Calculated properties

At the HSE06 level, Ag at the Cu position in CeCu₂In (Fm3̄m, cubic) (1 out of 16) (remark: doubtful: it includes the strain energy of another functional's geometry) shows a ΔE<sub>sub</sub> of -0.01 eV.

According to LDA, an O dopant on a Cl site in cubic cesium sodium bismuth chloride (Cs<sub>2</sub>NaBiCl<sub>6</sub>) (Fm-3m, no. 225) (substituted fraction x = 1/18) has a ΔE<sub>sub</sub> of 2.04 eV.

According to HSE06, Mn substituting for Co in Ta2CrCo3 (R-3m) (1 in 12) has a ΔE<sub>sub</sub> of 1.16 eV.

According to PET-OMat-S (machine-learned potential), a Ni dopant on a Cu site (site 2 of 2) in hexagonal yttrium copper telluride (Y<sub>2</sub>Cu<sub>2</sub>Te) (P-6m2, no. 187) (substituted fraction x = 1/12) has a ΔE<sub>sub</sub> of -0.34 eV.

At the r²SCAN level, a Si dopant on a C site in hexagonal tantalum aluminum carbide (Ta<sub>3</sub>AlC<sub>2</sub>) (P6<sub>3</sub>/mmc, no. 194) (substituted fraction x = 1/16) shows a ΔE<sub>sub</sub> of 4.31 eV.

At the GGA-PBEsol level, an O dopant on a C site in trigonal Ta<sub>2</sub>Mo<sub>2</sub>CN (P-3m1, no. 164) (substituted fraction x = 1/4) shows a ΔE<sub>sub</sub> of -0.96 eV.

According to rMS-RPBEl, Ir substituting for Cu in delafossite CuInO2 (R-3m) (1 in 13) (remark: doubtful: it includes the strain energy of another functional's geometry) has a ΔE<sub>sub</sub> of 3.22 eV.

According to r²SCAN, Br at the Cl position (next to 3 K, 1 Rb and 2 Tl) in RbK₂TlCl₄ (P2/m, monoclinic) (1 out of 16) has a ΔE<sub>sub</sub> of 0.31 eV.

According to r²SCAN, an Au dopant on a Hg site (site 2 of 2) in trigonal cadmium mercury telluride (CdHgTe<sub>2</sub>) (P3m1, no. 156) (substituted fraction x = 1/8) has a ΔE<sub>sub</sub> of 0.71 eV.

At the GGA-PBEsol level, Cd substituting for Mg (site 2 of 2) in Mg4ScSe5 (I4/mmm) (1 in 20) shows a ΔE<sub>sub</sub> of 1.55 eV.

At the r²SCAN level, a Mo dopant on an Al site (site 1 of 3) in orthorhombic Ti-Al compound TiAl<sub>2</sub> (Cmmm, no. 65) (substituted fraction x = 1/24) shows a ΔE<sub>sub</sub> of 0.63 eV.

According to GGA-PBEsol, Sb substituting for Se in Mg3ZnSe4 (P-43m) (1 in 16) has a ΔE<sub>sub</sub> of 3.24 eV.

According to LDA, a Pb dopant on an In site (site 2 of 2) in rhombohedral potassium scandium indium bromide (KScIn<sub>2</sub>Br<sub>6</sub>) (R3, no. 146) (substituted fraction x = 1/6) (remark: doubtful: it includes the strain energy of another functional's geometry) has a ΔE<sub>sub</sub> of 1.15 eV.

According to GGA-PBEsol, P substituting for S (4-fold site) in BaCe2ZnS5 (I4/mcm) (1 in 20) has a ΔE<sub>sub</sub> of 1.84 eV.

According to r²SCAN, a Na dopant on a Cd site in wurtz-stannite Cu<sub>2</sub>CdSiS<sub>4</sub> (substituted fraction x = 1/4) has a ΔE<sub>sub</sub> of -0.54 eV.

At the GGA-PBEsol level, an Ag dopant on a Sn site in trigonal Pb<sub>5</sub>SnS<sub>5</sub>Se (P3m1, no. 156) (substituted fraction x = 1/4) (remark: doubtful) shows a ΔE<sub>sub</sub> of 0.91 eV.